Crystal  Symmetry  Method  Result
V2Ru2Ga  Cmcm  r²SCAN  V 3d contribution to N(E_F) in states per eV per V atom 0.59; Ru 4d contribution to N(E_F) in states per eV per Ru atom 0.23; Ga 4s contribution to N(E_F) in states per eV per Ga atom 0.016; Ga 4p contribution to N(E_F) in states per eV per Ga atom 0.082
CaYGa4  P6/mmm  r²SCAN  Ca 3d contribution to N(E_F) in states per eV per Ca atom 0.21; Y 4d contribution to N(E_F) in states per eV per Y atom 0.46; Ga 4s contribution to N(E_F) in states per eV per Ga atom 0.005; Ga 4p contribution to N(E_F) in states per eV per Ga atom 0.18
NbAgIn2  P4/mmm  r²SCAN  Nb 4d contribution to N(E_F) in states per eV per Nb atom 0.69; Ag 4d contribution to N(E_F) in states per eV per Ag atom 0.033; In 5s contribution to N(E_F) in states per eV per In atom 0.014; In 5p contribution to N(E_F) in states per eV per In atom 0.089
Cu3Ni2RhO6  C2/m  r2SCAN+U  Cu 3d contribution to N(E_F) in states per eV per Cu atom 0.33; Ni 3d contribution to N(E_F) in states per eV per Ni atom 0.24; Rh 4d contribution to N(E_F) in states per eV per Rh atom 1.06; O 2p contribution to N(E_F) in states per eV per O atom 0.32